Calculated properties

PBE+U run on Al1 Co1 Fe1 O4 (space group Imma) finished: ρ = 4.69 g cm⁻³
r2SCAN+U run on CuCoF6 (space group C2/c) finished: ρ = 4.45 g cm⁻³, formation energy with respect to competing phases = 13 meV per atom
r2SCAN run on Ce1 Mn2 N1 Si1 (space group Cmcm) finished: ρ = 6.42 g cm⁻³, cohesive energy per atom = 4.86 eV atom⁻¹, D(EF) = 0.58 per eV per atom
r2SCAN+rVV10 run on Cl1 Cr1 Se1 (space group P-3m1) finished: ρ = 4.34 g cm⁻³, cohesive energy per atom = 3.77 eV atom⁻¹
r2SCAN+D4 run on Cl1 F4 H3 Si2 (space group R3m) finished: ρ = 1.52 g cm⁻³, formation energy with respect to competing phases = 31 meV per atom
PBE run on Li2 Rh1 Si3 (space group P6_3/mmc) finished: ρ = 3.89 g cm⁻³, formation energy with respect to competing phases = -59 meV per atom, cohesive energy per atom = 4.25 eV atom⁻¹, D(EF) = 0.26 per eV per atom
PBEsol run on Ca5 Cd1 Sn3 (space group R-3m) finished: ρ = 4.16 g cm⁻³, D(EF) = 0.74 per eV per atom
r2SCAN run on La1 Mg1 Na1 Sb2 (space group P2_1/m) finished: ρ = 4.60 g cm⁻³, cohesive energy per atom = 3.32 eV atom⁻¹
r2SCAN+rVV10 run on As1 Cs2 K4 P1 (space group P4/mmm) finished: ρ = 3.28 g cm⁻³, formation energy with respect to competing phases = 1 meV per atom, cohesive energy per atom = 1.90 eV atom⁻¹
r2SCAN+U run on Mg2MnWO6 (space group Pc) finished: ρ = 6.08 g cm⁻³, formation energy with respect to competing phases = 43 meV per atom
r2SCAN run on Fe4 Ga1 (space group R-3m) finished: ρ = 8.06 g cm⁻³, cohesive energy per atom = 4.40 eV atom⁻¹, D(EF) = 0.535 per eV per atom
r2SCAN run on C6 Cd1 N6 Pd1 (space group Fm-3m) finished: ρ = 1.89 g cm⁻³, formation energy with respect to competing phases = 529 meV per atom, cohesive energy per atom = 5.23 eV atom⁻¹ [expt.: density 1.92 g/cm³ (cubic Prussian blue analog)]
r2SCAN+rVV10 run on CsPd2P2 (space group I4/mmm) finished: ρ = 5.73 g cm⁻³, formation energy with respect to competing phases = 72 meV per atom, cohesive energy per atom = 3.87 eV atom⁻¹, D(EF) = 0.43 per eV per atom
r2SCAN run on Ga2 Hg1 O2 Se2 (space group P2_1) finished: ρ = 6.34 g cm⁻³, formation energy with respect to competing phases = 85 meV per atom, cohesive energy per atom = 3.57 eV atom⁻¹
r2SCAN+rVV10 run on Br6 Mg2 Tl1 (space group P-1) finished: ρ = 4.62 g cm⁻³, formation energy with respect to competing phases = 95 meV per atom, cohesive energy per atom = 2.94 eV atom⁻¹
r2SCAN run on Ag1 Au1 S1 (space group P2_1) finished: ρ = 7.90 g cm⁻³, formation energy with respect to competing phases = -4 meV per atom, cohesive energy per atom = 3.19 eV atom⁻¹ [expt.: Ag1 Au1 S1 (petrovskaite): density 9.44 g/cm³ (X-ray density)]
r2SCAN+rVV10 run on Cd1 Hg2 Po4 Zn1 (space group I-42m) finished: ρ = 8.14 g cm⁻³, formation energy with respect to competing phases = 17 meV per atom, cohesive energy per atom = 1.93 eV atom⁻¹, D(EF) = 0.01 per eV per atom
r2SCAN+rVV10 run on Mn1 O3 V1 (space group Cc) finished: ρ = 5.06 g cm⁻³, formation energy with respect to competing phases = 41 meV per atom, cohesive energy per atom = 5.80 eV atom⁻¹, D(EF) = 0.16 per eV per atom
PBE run on B2 Ge5 O7 Te6 (space group C2) finished: ρ = 2.69 g cm⁻³, formation energy with respect to competing phases = 69 meV per atom, cohesive energy per atom = 4.40 eV atom⁻¹
PBE run on Cr1 Hf2 O5 (space group C2/m) finished: ρ = 7.28 g cm⁻³, formation energy with respect to competing phases = 166 meV per atom, cohesive energy per atom = 6.91 eV atom⁻¹
PBE run on Li2Au3Zn2 (space group I213) finished: ρ = 10.09 g cm⁻³, formation energy with respect to competing phases = 88 meV per atom, cohesive energy per atom = 2.42 eV atom⁻¹, D(EF) = 0.24 per eV per atom
r2SCAN+U run on Co1 Li2 Mn3 O8 (space group R-3m) finished: ρ = 4.37 g cm⁻³
r2SCAN+rVV10 run on C3 Sb2 Ta4 (space group P-3m1) finished: ρ = 11.82 g cm⁻³, formation energy with respect to competing phases = 71 meV per atom, cohesive energy per atom = 7.40 eV atom⁻¹, D(EF) = 0.40 per eV per atom
r2SCAN run on WReCo2B2 (space group Pmn21) finished: ρ = 14.21 g cm⁻³, formation energy with respect to competing phases = 0 meV per atom, cohesive energy per atom = 6.53 eV atom⁻¹, D(EF) = 0.46 per eV per atom
r2SCAN run on Li7 N1 O1 Te1 (space group Ima2) finished: ρ = 2.76 g cm⁻³, formation energy with respect to competing phases = 21 meV per atom, cohesive energy per atom = 3.22 eV atom⁻¹
r2SCAN run on Ni2 Si2 Zr1 (space group I4/mmm) finished: ρ = 6.48 g cm⁻³, formation energy with respect to competing phases = -48 meV per atom, cohesive energy per atom = 5.71 eV atom⁻¹, D(EF) = 0.51 per eV per atom
r2SCAN run on B3 N3 Ni4 (space group P3m1) finished: ρ = 6.52 g cm⁻³, formation energy with respect to competing phases = 162 meV per atom, cohesive energy per atom = 5.82 eV atom⁻¹, D(EF) = 0.45 per eV per atom
PBE run on SnF4 (space group I4/mmm) finished: ρ = 4.24 g cm⁻³, formation energy with respect to competing phases = -423 meV per atom, cohesive energy per atom = 3.92 eV atom⁻¹ [expt.: density 4.975 g/cm³, cohesive energy 3.69 eV per atom (heats of formation)]
r2SCAN run on MoSi2-type Hf2Cu finished: ρ = 12.56 g cm⁻³, formation energy with respect to competing phases = -51 meV per atom, cohesive energy per atom = 5.69 eV atom⁻¹, D(EF) = 0.47 per eV per atom
r2SCAN+rVV10 run on Na1 P1 S1 Sn1 (space group I2_12_12_1) finished: ρ = 3.28 g cm⁻³, formation energy with respect to competing phases = 149 meV per atom, cohesive energy per atom = 3.33 eV atom⁻¹
r2SCAN run on Al1 F6 Fe1 (space group Fm-3m) finished: ρ = 3.15 g cm⁻³, formation energy with respect to competing phases = 32 meV per atom, cohesive energy per atom = 4.91 eV atom⁻¹
r2SCAN+rVV10 run on chromium sulfide chloride (space group Pmmn) finished: ρ = 3.32 g cm⁻³, formation energy with respect to competing phases = 0 meV per atom, cohesive energy per atom = 4.01 eV atom⁻¹